## wurtzite AlN (P63mc), Hf on Al's site, charge 0, spin 1/2, about Cs symmetry, nucleus: Al with 4 N at 1.90 to 1.92 Å, 2.98 Å from the atom with the most spin, mean of 2 alike
r2SCAN on HSE06 geometries results
remark: the isotropic part lacks core polarization
isotropic ²⁷Al hyperfine coupling a: 9.43 MHz
axial ²⁷Al hyperfine coupling b (A∥ = a + 2b): 7.86 MHz